Computed values

formula & symmetry & functional & remark & result \\
\hline
Ag6CsRbTe4 & C2/m & HSE06 & - & G_VRH 5.10 GPa; Hill-averaged Young's modulus 12.82 GPa; alloy formation enthalpy from the P-3m1 parent compounds RbAg3Te2 and CsAg3Te2 0.886 meV atom⁻¹; isotropic Poisson ratio (VRH) 0.258; longitudinal sound velocity vl (polycrystalline) 1.809 km s⁻¹; polycrystalline transverse sound velocity 1.033 km s⁻¹ \\
Au4Ga4NiPd3Pt4 & I4mm & PET-OMat-S (machine-learned potential) & - & G_VRH 39.35 GPa; Hill-averaged Young's modulus 109.0 GPa; highest Γ-point phonon frequency of the simulation cell 241.1 1/cm; alloy formation enthalpy from the P4mm parent compounds PtPdAuGa and PtNiAuGa 9.263 meV atom⁻¹; isotropic Poisson ratio (VRH) 0.386; longitudinal sound velocity vl (polycrystalline) 3.767 km s⁻¹ \\
Ge4Ni4TiZr3 & P-43m & MACE-MPA-0+D3(BJ) (machine-learned potential) & - & G_VRH 76.29 GPa; Hill-averaged Young's modulus 196.8 GPa; highest Γ-point phonon frequency of the simulation cell 277.0 1/cm; alloy formation enthalpy from the F-43m parent compounds TiNiGe and ZrNiGe 6.210 meV atom⁻¹; isotropic Poisson ratio (VRH) 0.290; longitudinal sound velocity vl (polycrystalline) 5.946 km s⁻¹ \\
Al2As2GaSb & Imm2 & PBEsol & - & G_VRH 36.36 GPa; Hill-averaged Young's modulus 91.86 GPa; isotropic Poisson ratio (VRH) 0.263; theoretical Vickers hardness (Hv, empirical model) 5.491 GPa; longitudinal sound velocity vl (polycrystalline) 5.060 km s⁻¹ \\
Co2Cu5Ni3Pt6 & C2 & MACE-MPA-0 (machine-learned potential) & - & G_VRH 70.20 GPa; Hill-averaged Young's modulus 187.0 GPa; highest Γ-point phonon frequency of the simulation cell 234.4 1/cm; isotropic Poisson ratio (VRH) 0.332; longitudinal sound velocity vl (polycrystalline) 4.458 km s⁻¹; polycrystalline transverse sound velocity 2.235 km s⁻¹ \\
AlGaIn4P3Sb3 & Pmm2 & PET-MAD-S 1.6 (machine-learned potential) & - & G_VRH 28.75 GPa; Hill-averaged Young's modulus 73.53 GPa; highest Γ-point phonon frequency of the simulation cell 399.0 1/cm; alloy formation enthalpy from the Pmm2 parent compounds GaAl5P3Sb3 and GaIn5P3Sb3 -2.441 meV atom⁻¹; isotropic Poisson ratio (VRH) 0.279; theoretical Vickers hardness (Hv, empirical model) 4.341 GPa \\
CuS4Zn3 & P-43m & PBEsol & - & G_VRH 24.92 GPa; Hill-averaged Young's modulus 67.80 GPa; alloy formation enthalpy from the F-43m parent compounds ZnS and CuS 48.57 meV atom⁻¹; isotropic Poisson ratio (VRH) 0.360; longitudinal sound velocity vl (polycrystalline) 5.141 km s⁻¹; polycrystalline transverse sound velocity 2.401 km s⁻¹ \\
Sb4Se5Te & Cm & PET-OMat-S+D3(BJ) (machine-learned potential) & - & G_VRH 16.01 GPa; Hill-averaged Young's modulus 41.05 GPa; highest Γ-point phonon frequency of the simulation cell 199.7 1/cm; alloy formation enthalpy from the R-3m parent compounds Sb2Te3 and Sb2Se3 -3.275 meV atom⁻¹; isotropic Poisson ratio (VRH) 0.282 \\
GeNi4Si3 & Cmc21 & MACE-MPA-0 (machine-learned potential) & - & G_VRH 70.38 GPa; Hill-averaged Young's modulus 183.6 GPa; isotropic Poisson ratio (VRH) 0.304 \\
Ir3V2Zn & P4/mmm & PET-OMat-S (machine-learned potential) & - & G_VRH 99.31 GPa; Hill-averaged Young's modulus 259.7 GPa; elastic stiffness constant C11 378.1 GPa; elastic stiffness constant C12 129.4 GPa; elastic stiffness constant C13 173.5 GPa; elastic stiffness constant C33 313.2 GPa \\
WCo4Al & P-3m1 & MACE-MPA-0 (machine-learned potential) & - & G_VRH 74.38 GPa; Hill-averaged Young's modulus 198.4 GPa; elastic stiffness constant C11 314.3 GPa; elastic stiffness constant C12 148.3 GPa; elastic stiffness constant C13 135.9 GPa; elastic stiffness constant C33 322.0 GPa \\
InGa2Te3 & Cm & rVV10 & - & G_VRH 13.82 GPa; Hill-averaged Young's modulus 34.91 GPa; isotropic Poisson ratio (VRH) 0.263 \\
CoB2O4 (cobalt metaborate) & C2/c & MACE-MPA-0 (machine-learned potential) & not the ground state & G_VRH 77.18 GPa; Hill-averaged Young's modulus 200.2 GPa; isotropic Poisson ratio (VRH) 0.297 \\
CsNa5Bi2 & P3m1 & PBEsol & - & G_VRH 7.14 GPa; Hill-averaged Young's modulus 18.01 GPa; elastic stiffness constant C11 31.82 GPa; elastic stiffness constant C12 11.82 GPa; elastic stiffness constant C13 4.87 GPa; elastic stiffness constant C33 15.87 GPa \\
Cd2SnBr6 & C2/m & rVV10 & - & G_VRH 8.46 GPa; Hill-averaged Young's modulus 22.33 GPa; isotropic Poisson ratio (VRH) 0.319 \\
AuMg8Rh2 & C2/m & MACE-MPA-0 (machine-learned potential) & - & G_VRH 23.52 GPa; Hill-averaged Young's modulus 62.25 GPa; isotropic Poisson ratio (VRH) 0.323; longitudinal sound velocity vl (polycrystalline) 4.302 km s⁻¹; polycrystalline transverse sound velocity 2.199 km s⁻¹; Debye temperature from elastic wave velocities 277.2 K \\